Simulation summary

crystal & symmetry & case & theory & remark & result \\
\hline
trigonal Sr3Mg2Au4Ga2 & P-3m1 & V(Sr) (q = 0) defect (next to 6 Au and 6 Ga), 44 atoms per supercell & SCAN+rVV10 & - & DOS near EF (about ±0.4 eV) 0.483 states/eV per atom \\
NbMo2Al8 & - & slab model of the (100) surface, about 14 Å thick, orientation given in the ordered crystal's axes, with cobalt in place of the outermost aluminum & GGA-PBEsol & - & magnetization M 0.08 Bohr magnetons per atom \\
trigonal K3H2Cl & P-3m1 & - & GGA-PBEsol & - & average volume per atom 25.0 A^3/atom \\
Ca2NbPt3Ge4 & C222 & Si substituting for Ge (site 3 of 3), 1 in 12 & GGA-PBEsol & - & DOS near EF (about ±0.4 eV) 0.458 states/eV per atom \\
BaAg2GaGe & - & slab model of the (100) surface, roughly 9 angstroms thick, using the ordered phase's crystallographic axes & r²SCAN & - & DOS near EF (about ±0.2 eV) 0.584 states/eV per atom \\
orthorhombic PtCo5Al6 & Cmmm & - & r²SCAN & doubtful: it includes the strain energy of another functional's geometry & heat of formation -0.65 eV per atom \\
Au3Zn13 & Amm2 & neutral Zn-on-Au antisite (next to 1 Au and 11 Zn), 32-atom cell, Au-rich & MS0 & doubtful: it includes the strain energy of another functional's geometry & defect formation energy 0.92 eV \\
YP5 & P21/m & (001) surface, 5.2 Å film & GAM & - & work function Φ 4.62 eV \\
double perovskite La2ZnTiO6 & - & (010) facet, 11.2 Å thick film & r²SCAN & - & E_vac − E_VBM 5.98 eV \\
rutile SnO2 & - & Ge(O) defect, dopant: Ge, 6.25% & GGA-PBEsol & - & 589 nm reflectivity 18.46 %; RI at 589 nm 2.411; extinction coefficient κ (λ = 589 nm) 0.437; RI at 193 nm 2.049; extinction coefficient κ (λ = 193 nm) 1.170 \\
trigonal Cd8SeTe7 & P3m1 & P(Se) defect, 1-in-4 replacement & HSE & - & calculated width of the largest electronic gap close to EF 1.424 eV; calculated HOMO-LUMO energy gap ΔEHL 0.000 eV \\
tetragonal ZrPt7Ge2 & I4/mmm & (100) facet, 4.0 Å thick film & HSE & doubtful: it includes the strain energy of another functional's geometry & surface energy 1.87 J/m^2 \\
cubic IrCu7 & Fm-3m & Ni(Cu) defect (next to 10 Cu and 2 Ir), 1-in-28 replacement & HSE & - & DOS near EF (about ±0.4 eV) 0.344 states/eV per atom \\
trigonal LaPbSbO6 & P312 & (11-20) facet, 8.2 Å thick film & r2SCAN+rVV10 & doubtful: it includes the strain energy of another functional's geometry & surface energy 1.37 J/m^2 \\
triclinic Ba2Se3 & P-1 & (001) facet, 19.5 Å thick film & HSE & - & calculated lowest direct bandgap 2.567 eV \\
orthorhombic SrPbHf2O6 & Imm2 & - & ωB97X & - & calculated width of the largest electronic gap close to EF 9.424 eV; calculated HOMO-LUMO energy gap ΔEHL 9.424 eV \\